[optB88-vdW//rev-vdW-DF2] elementary step MoO2(CH3)Br* + * → MoO2Br* + CH3* on Mo(111) (remark: the same calculation in rev-vdW-DF2 missed its lab check): activation energy from the adsorbed reactant = 0.02 eV
[optB88-vdW//rev-vdW-DF2] the reaction CH2CHCHCH2O* → CH2CHCHCH2* + O* on Ru(0001) (remark: the same calculation in rev-vdW-DF2 missed its lab check): activation energy from the adsorbed reactant = 0.66 eV
[optB88-vdW//rev-vdW-DF2] splitting of surface-bound BN into adsorbed boron and nitrogen atoms on Ir(111) (remark: the same calculation in rev-vdW-DF2 missed its lab check): activation energy from the adsorbed reactant = 1.06 eV
[rev-vdW-DF2] BHCl* → BH* + Cl* on Ni(111) (remark: this method missed its lab check; the saddle has no imaginary mode on a rigid slab): activation energy from the adsorbed reactant = 0.46 eV
[r²SCAN+rVV10//rev-vdW-DF2] the reaction Ti(CH2)(CH3)* → Ti(CH3)* + CH2* on Si-terminated C49-TiSi2(021) (axes a < c < b) (remark: the same calculation in rev-vdW-DF2 missed its lab check): activation energy from the adsorbed reactant = 0.94 eV
[rev-vdW-DF2] reaction cyclo[CH(Si)CHCHCHCH]* → (Cp)* + Si* on Si-terminated NiSi2(111) (remark: this method missed its lab check): activation energy from the adsorbed reactant = 0.83 eV
[r²SCAN+rVV10//rev-vdW-DF2] loss of a C atom from CNH* to the Cu(111) surface, leaving NH* + C* (remark: the same calculation in rev-vdW-DF2 missed its lab check): activation energy from the adsorbed reactant = 2.50 eV
[rev-vdW-DF2] surface reaction O3_ads → O2_ads + O_ads on Rh(111) with 6.0 × 10¹⁴ cm⁻² of preadsorbed Cl, slab cell with a surface area of 1.01 nm² (remark: this method missed its lab check on clean surfaces' barriers; an adsorbed state may be short-lived; it may split as it lands; the saddle has no imaginary mode on a rigid slab; the saddle is mainly another motion than the bond's breaking): activation energy from the adsorbed reactant = 0.12 eV
[rev-vdW-DF2] dissociation of adsorbed Mo(NH)(CO)3 into adsorbed MoN(CO)3 and H on Mo/N-terminated β-Mo2N(001) (remark: this method missed its lab check): activation energy from the adsorbed reactant = 1.42 eV
[RPBE//rev-vdW-DF2] the reaction CCCC* → 2 C2* on Al-terminated RuAl(100): activation energy from the adsorbed reactant = 0.74 eV
[rev-vdW-DF2] loss of one F atom from adsorbed AlCl3F to the Al/Rh-terminated RhAl(110) surface, leaving AlCl3* and F* (remark: this method missed its lab check; only an estimate, as no saddle converged): activation energy from the adsorbed reactant = 1.27 eV
[rev-vdW-DF2] elementary step SiH3N(C(CH3)(NCH3))(CH3)* → SiH3* + Me-amd* on the silicon-terminated (111) surface of CoSi2, Me-amd: N,N'-dimethylacetamidinate (remark: this method missed its lab check): activation energy from the adsorbed reactant = 0.78 eV, transition-state energy relative to the gas-phase reactant = -0.32 eV
[r²SCAN+rVV10//rev-vdW-DF2] reaction Al(CH3)3* → Al(CH3)2* + CH3* on Al/Ni-terminated NiAl(110) precovered with 3.7 (Cp) per nm², slab cell with a surface area of 1.64 nm² (remark: the same calculation in rev-vdW-DF2 missed its lab check on clean surfaces' barriers; it may split as it lands; the barrier may be too high, as the path starts above the reactants' lowest state; the saddle has no imaginary mode on a rigid slab; the saddle is mainly another motion than the bond's breaking): activation energy from the adsorbed reactant = 1.33 eV